{"compound": "Zn4P6N12Te", "space_group": "I-43m", "method": "HSE06", "ε_∞": 4.27, "RI": 2.07, "n_max − n_min": 0.000, "sub-gap reflectivity R": 0.121, "high-frequency polarizability α_∞ [Å³ per formula unit]": 35.6}
{"compound": "orthorhombic Sc2W3O12", "method": "r2SCAN", "ε_∞": 3.01, "ε_0 − ε_∞": 4.54, "RI": 1.73, "n_max − n_min": 0.027, "sub-gap reflectivity R": 0.072, "high-frequency polarizability α_∞ [Å³ per formula unit]": 29.9}
{"compound": "Al2GeO4", "space_group": "Ama2", "method": "r2SCAN", "ε_∞": 3.11, "ε_0 − ε_∞": 4.35, "RI": 1.76, "n_max − n_min": 0.114, "sub-gap reflectivity R": 0.076, "high-frequency polarizability α_∞ [Å³ per formula unit]": 9.50}
{"compound": "FeScIn2O6", "space_group": "R3", "method": "HSE06", "ε_∞": 4.45, "RI": 2.11, "n_max − n_min": 0.071, "sub-gap reflectivity R": 0.127, "high-frequency polarizability α_∞ [Å³ per formula unit]": 15.1}